Simulation summary

Al$_3$GaIn$_3$N$_7$ in R3m, #160, V$_{Al}^{×}$ center (site 2 of 3), cell size N$_{atoms}$ = 42
functional: PBEsol
remark: doubtful: the moment doesn't fit the electron count, so bands are partly filled on this k-mesh
net spin magnetisation per cell: 2.75 Bohr magnetons
largest on-site spin moment: 0.513 Bohr magnetons

hexagonal In$_2$ZnS$_4$ in P-3m1, #164, Hg$_{In}$ center (6-fold site), site fraction 1/12
functional: r2SCAN+D3(BJ)
remark: doubtful: the moment doesn't fit the electron count, so bands are partly filled on this k-mesh
net spin magnetisation per cell: 0.582 Bohr magnetons
largest on-site spin moment: 0.085 Bohr magnetons

corundum-type Ga$_2$O$_3$, Cr$_{Ga}$ center, site fraction 1/16
functional: r2SCAN
net spin magnetisation per cell: 3 Bohr magnetons
largest on-site spin moment: 2.565 Bohr magnetons

Ga$_2$Zn$_3$Ge$_3$N$_8$ in P-4, #81, V$_{Ge}^{×}$ center (site 2 of 2), cell size N$_{atoms}$ = 32
functional: r2SCAN
net spin magnetisation per cell: 4 Bohr magnetons
largest on-site spin moment: 0.611 Bohr magnetons

MgIn2HfO6 in R3, neutral Mg-on-In antisite (site 1 of 2), 40-atom cell
functional: PBEsol
net spin magnetisation per cell: 1 Bohr magnetons
largest on-site spin moment: 0.093 Bohr magnetons

FeLiO$_3$ in P1, #1, V$_{O}^{×}$ center (site 6 of 6), cell size N$_{atoms}$ = 30
functional: r2SCAN+rVV10
remark: not the ground state
net spin magnetisation per cell: 18 Bohr magnetons
largest on-site spin moment: 2.902 Bohr magnetons

Mn2Co3Ni3 in P4mm, neutral N interstitial, 32-atom cell
functional: HSE06
net spin magnetisation per cell: 60.65 Bohr magnetons
largest on-site spin moment: 3.863 Bohr magnetons

AlAgSiS$_4$ in I-4, #82, Ni$_{Al}$ center, site fraction 1/5
functional: r2SCAN
net spin magnetisation per cell: 3 Bohr magnetons
largest on-site spin moment: 1.460 Bohr magnetons

Cd4ZnSTe4 in R3m, P substituting for Te (site 1 of 4), 1 in 16
functional: r2SCAN
remark: doubtful: the moment doesn't fit the electron count, so bands are partly filled on this k-mesh
net spin magnetisation per cell: 0.555 Bohr magnetons
largest on-site spin moment: 0.081 Bohr magnetons

MgMoF5 in C2/c, neutral Mg vacancy, 28-atom cell
functional: r2SCAN
remark: not the ground state
net spin magnetisation per cell: 10 Bohr magnetons
largest on-site spin moment: 1.650 Bohr magnetons

α-V$_2$Zn$_3$O$_8$, Zr$_{V}$ center, site fraction 1/4
functional: PBEsol
remark: doubtful
net spin magnetisation per cell: 0.493 Bohr magnetons
largest on-site spin moment: 0.063 Bohr magnetons

thortveitite-type Sc$_2$Ge$_2$O$_7$, As$_{Ge}$ center, site fraction 1/8
functional: PBEsol
net spin magnetisation per cell: 1 Bohr magnetons
largest on-site spin moment: 0.176 Bohr magnetons

GaSnNaF$_6$ in P312, #149, V$_{F}^{×}$ center, cell size N$_{atoms}$ = 27
functional: PBEsol
net spin magnetisation per cell: 1 Bohr magnetons
largest on-site spin moment: 0.159 Bohr magnetons

NbAg$_3$S$_4$ in P-43m, #215, Cd$_{Ag}$ center, site fraction 1/12
functional: Hartree-Fock
net spin magnetisation per cell: 1 Bohr magnetons
largest on-site spin moment: 0.428 Bohr magnetons

K3OBr in P4/mbm, neutral Br vacancy, 30-atom cell
functional: r2SCAN+D4
net spin magnetisation per cell: 1 Bohr magnetons
largest on-site spin moment: 0.014 Bohr magnetons

AlGa$_7$Te$_4$Se$_4$ in P3m1, #156, Pb$_{Ga}$ center (site 5 of 7), site fraction 1/21
functional: optB86b-vdW
remark: doubtful
net spin magnetisation per cell: 0.250 Bohr magnetons
largest on-site spin moment: 0.031 Bohr magnetons

Rb2PdI6 in I4/m, neutral I-on-Pd antisite, 36-atom cell
functional: vdW-DF-cx
remark: doubtful
net spin magnetisation per cell: 0.491 Bohr magnetons
largest on-site spin moment: 0.103 Bohr magnetons

GeSb2Te4 in R3m, V substituting for Ge, 1 in 4
functional: r2SCAN
net spin magnetisation per cell: 3 Bohr magnetons
largest on-site spin moment: 2.684 Bohr magnetons

Sc2Se3 in R-3, Hf substituting for Sc (site 3 of 3), 1 in 16
functional: r2SCAN+D3(BJ)-ATM
remark: doubtful: the moment doesn't fit the electron count, so bands are partly filled on this k-mesh
net spin magnetisation per cell: 0.505 Bohr magnetons
largest on-site spin moment: 0.075 Bohr magnetons

delafossite CuGaO2 in R-3m, V substituting for Ga, 14.3% V
functional: r2SCAN
net spin magnetisation per cell: 2 Bohr magnetons
largest on-site spin moment: 1.854 Bohr magnetons
median optical excitation energy: 5.193 eV

GaInSe$_2$ in Pmma, #51, Cd$_{In}$ center, site fraction 1/8
functional: TASK
remark: doubtful: the moment doesn't fit the electron count, so bands are partly filled on this k-mesh
net spin magnetisation per cell: 0.778 Bohr magnetons
largest on-site spin moment: 0.081 Bohr magnetons

MgPbF6 in R-3, In substituting for Pb, 1 in 4
functional: TM
net spin magnetisation per cell: 0.999 Bohr magnetons
largest on-site spin moment: 0.124 Bohr magnetons

BaPbHf2O6 in Amm2, Cu substituting for Pb, 1 in 4
functional: r2SCAN+rVV10
net spin magnetisation per cell: 1 Bohr magnetons
largest on-site spin moment: 0.635 Bohr magnetons

MnTe in I-4m2, #119, Bi$_{Te}$ center, site fraction 1/16
functional: LDA+U
remark: doubtful
net spin magnetisation per cell: 0.115 Bohr magnetons
largest on-site spin moment: 4.433 Bohr magnetons

orthorhombic SiSe$_2$, Re$_{Si}$ center, site fraction 1/16
functional: rVV10
net spin magnetisation per cell: 1 Bohr magnetons
largest on-site spin moment: 0.550 Bohr magnetons

MgAl2O4 spinel in Fd-3m, Zn substituting for Al, 1 in 16
functional: MGGAC
net spin magnetisation per cell: 1.017 Bohr magnetons
largest on-site spin moment: 0.155 Bohr magnetons

Sr3BSbO3 in P63/mmc, Se substituting for Sb, 1 in 6
functional: r2SCAN+D3(BJ)
net spin magnetisation per cell: 0.912 Bohr magnetons
largest on-site spin moment: 0.020 Bohr magnetons

AlCoBe$_4$ in F-43m, #216, Pd$_{Co}$ center, site fraction 1/8
functional: HSE06
remark: doubtful
net spin magnetisation per cell: 0.250 Bohr magnetons
largest on-site spin moment: 0.036 Bohr magnetons

SiO$_2$ in P2$_1$/c, #14, Ga$_{Si}$ center (site 3 of 4), site fraction 1/16
functional: PBEsol+SOC
net spin magnetisation per cell: 1 Bohr magnetons
largest on-site spin moment: 0.305 Bohr magnetons
maximum absolute m$_{orb}$ over all atomic sites: 0.002 Bohr magnetons

YbCsS$_2$ in R-3m, #166, As$_{S}$ center, site fraction 1/14
functional: r2SCAN+SOC
remark: 4f levels left out; 4f moments left out
net spin magnetisation per cell: 0.978 Bohr magnetons
largest on-site spin moment: 0.323 Bohr magnetons
maximum absolute m$_{orb}$ over all atomic sites: 0.003 Bohr magnetons

SrLa2SnO6 in P21/c, Nb substituting for Sn, 1 in 4
functional: r2SCAN
net spin magnetisation per cell: 1 Bohr magnetons

Mg$_3$BN$_3$ in P4/mmm, #123, V$_{B}^{×}$ center, cell size N$_{atoms}$ = 56
functional: BEEF-vdW
remark: doubtful
net spin magnetisation per cell: 0.042 Bohr magnetons
largest on-site spin moment: 0.299 Bohr magnetons